Calculated properties

Task: estimate the DFT-r2SCAN result for K₅HfO₃N (Pbca).
Answer: theoretical density 3.40 g/cm^3, energy relative to competing phases 114 meV per atom and cohesive energy per atom 3.95 eV atom⁻¹